Calculated properties

Calculations on MoSi2-type Ti₂Zn (r2SCAN-relaxed structure) with HSE06 + Boltzmann transport with a constant mean free path (remark: not checked against measurements) yield an orbital MR (B ⊥ I, Bλ = 100 T nm, three-axis average) of 0.56 %, an orbital MR (B ⊥ I, Bλ = 1000 T nm, three-axis average) of 24 %, a longitudinal orbital magnetoresistance Δρ/ρ at Bℓ = 100 T nm, averaged over three axes of 0.18 % and a longitudinal orbital magnetoresistance Δρ/ρ at Bℓ = 1000 T nm, averaged over three axes of 8.1 %.
With HSE06 + Boltzmann transport with a constant mean free path, we obtain for Mg₂Ir₅GeB₂ (P4/mbm, tetragonal) (r2SCAN-relaxed structure) (remark: not checked against measurements) an orbital MR (B ⊥ I, Bλ = 100 T nm, three-axis average) of 3.6 %, an orbital MR (B ⊥ I, Bλ = 1000 T nm, three-axis average) of 82 %, a longitudinal orbital magnetoresistance Δρ/ρ at Bℓ = 100 T nm, averaged over three axes of 2.5 % and a longitudinal orbital magnetoresistance Δρ/ρ at Bℓ = 1000 T nm, averaged over three axes of 45 %.
With LAK + Boltzmann transport with a constant mean free path, we obtain for CaCoSi (P4/nmm, tetragonal) (r2SCAN-relaxed structure) (remark: not checked against measurements; without dispersion, so weakly bound layers or chains may lie too far apart) an orbital MR (B ⊥ I, Bλ = 100 T nm, three-axis average) of 0.36 %, an orbital MR (B ⊥ I, Bλ = 1000 T nm, three-axis average) of 14 %, a longitudinal orbital magnetoresistance Δρ/ρ at Bℓ = 100 T nm, averaged over three axes of 0.11 % and a longitudinal orbital magnetoresistance Δρ/ρ at Bℓ = 1000 T nm, averaged over three axes of 4.0 %.
With r2SCAN + Boltzmann transport with a constant mean free path, we obtain for Pd₅InP (P4/mmm, tetragonal) (r2SCAN-relaxed structure) (remark: not checked against measurements) an orbital MR (B ⊥ I, Bλ = 100 T nm, three-axis average) of 1.0 %, an orbital MR (B ⊥ I, Bλ = 1000 T nm, three-axis average) of 40 %, a longitudinal orbital magnetoresistance Δρ/ρ at Bℓ = 100 T nm, averaged over three axes of 0.23 % and a longitudinal orbital magnetoresistance Δρ/ρ at Bℓ = 1000 T nm, averaged over three axes of 9.3 %.
Calculations on Lu3Pd2Ga9 (Immm) (r2SCAN structure, axes a < b < c) with PBEsol + Boltzmann transport with a constant mean free path (remark: not checked against measurements) yield an orbital MR (B ⊥ I, Bλ = 100 T nm, three-axis average) of 3.7 %, an orbital MR (B ⊥ I, Bλ = 1000 T nm, three-axis average) of 80 %, a longitudinal orbital magnetoresistance Δρ/ρ at Bℓ = 100 T nm, averaged over three axes of 1.4 % and a longitudinal orbital magnetoresistance Δρ/ρ at Bℓ = 1000 T nm, averaged over three axes of 20 %.
With PBEsol + Boltzmann transport with a constant mean free path, we obtain for Zr₅Sn₃P (P6₃/mcm, hexagonal) (r2SCAN-relaxed structure) (remark: not checked against measurements) an orbital MR (B ⊥ I, Bλ = 100 T nm, three-axis average) of 4.8 %, an orbital MR (B ⊥ I, Bλ = 1000 T nm, three-axis average) of 94 %, a longitudinal orbital magnetoresistance Δρ/ρ at Bℓ = 100 T nm, averaged over three axes of 2.4 % and a longitudinal orbital magnetoresistance Δρ/ρ at Bℓ = 1000 T nm, averaged over three axes of 32 %.
With r2SCAN + Boltzmann transport with a constant mean free path, we obtain for Sr₄In₂N (I4₁/amd, tetragonal) (r2SCAN-relaxed structure) (remark: not checked against measurements) an orbital MR (B ⊥ I, Bλ = 100 T nm, three-axis average) of 3.6 %, an orbital MR (B ⊥ I, Bλ = 1000 T nm, three-axis average) of 97 %, a longitudinal orbital magnetoresistance Δρ/ρ at Bℓ = 100 T nm, averaged over three axes of 0.85 % and a longitudinal orbital magnetoresistance Δρ/ρ at Bℓ = 1000 T nm, averaged over three axes of 6.5 %.
With r2SCAN + Boltzmann transport with a constant mean free path, we obtain for Li₄Sr₃Sb₄ (Immm, orthorhombic) (r2SCAN-relaxed structure, a < b < c) (remark: not checked against measurements; without dispersion, so weakly bound layers or chains may lie too far apart; its Fermi surface is small, so slight doping could change this greatly) an orbital MR (B ⊥ I, Bλ = 100 T nm, three-axis average) of 2.3 %, an orbital MR (B ⊥ I, Bλ = 1000 T nm, three-axis average) of 100 %, a longitudinal orbital magnetoresistance Δρ/ρ at Bℓ = 100 T nm, averaged over three axes of 0.37 % and a longitudinal orbital magnetoresistance Δρ/ρ at Bℓ = 1000 T nm, averaged over three axes of 3.3 %.
Calculations on Y4Rh9Si5 (R-3m) (r2SCAN structure) with HSE06 + Boltzmann transport with a constant mean free path (remark: not checked against measurements) yield an orbital MR (B ⊥ I, Bλ = 100 T nm, three-axis average) of 3.6 %, an orbital MR (B ⊥ I, Bλ = 1000 T nm, three-axis average) of 75 %, a longitudinal orbital magnetoresistance Δρ/ρ at Bℓ = 100 T nm, averaged over three axes of 1.6 % and a longitudinal orbital magnetoresistance Δρ/ρ at Bℓ = 1000 T nm, averaged over three axes of 34 %.
With HSE06 + Boltzmann transport with a constant mean free path, we obtain for MgAgSb (F-43m) (r2SCAN structure) (remark: not checked against measurements; without dispersion, so weakly bound layers or chains may lie too far apart) an orbital MR (B ⊥ I, Bλ = 100 T nm, three-axis average) of 2.2 %, an orbital MR (B ⊥ I, Bλ = 1000 T nm, three-axis average) of 86 %, a longitudinal orbital magnetoresistance Δρ/ρ at Bℓ = 100 T nm, averaged over three axes of 1.5 % and a longitudinal orbital magnetoresistance Δρ/ρ at Bℓ = 1000 T nm, averaged over three axes of 22 %.
Calculations on LuNiSn (Pnma, orthorhombic) (relaxed using the r2SCAN functional, b the shortest axis and c the longest) with HSE06 + Boltzmann transport with a constant mean free path (remark: not checked against measurements) yield an orbital MR (B ⊥ I, Bλ = 100 T nm, three-axis average) of 2.2 %, an orbital MR (B ⊥ I, Bλ = 1000 T nm, three-axis average) of 43 %, a longitudinal orbital magnetoresistance Δρ/ρ at Bℓ = 100 T nm, averaged over three axes of 1.3 % and a longitudinal orbital magnetoresistance Δρ/ρ at Bℓ = 1000 T nm, averaged over three axes of 25 %.
With r2SCAN + Boltzmann transport with a constant mean free path, we obtain for BaRh₂B₂ (I4/mmm, tetragonal) (r2SCAN-relaxed structure) (remark: not checked against measurements) an orbital MR (B ⊥ I, Bλ = 100 T nm, three-axis average) of 2.4 %, an orbital MR (B ⊥ I, Bλ = 1000 T nm, three-axis average) of 67 %, a longitudinal orbital magnetoresistance Δρ/ρ at Bℓ = 100 T nm, averaged over three axes of 0.79 % and a longitudinal orbital magnetoresistance Δρ/ρ at Bℓ = 1000 T nm, averaged over three axes of 12 %.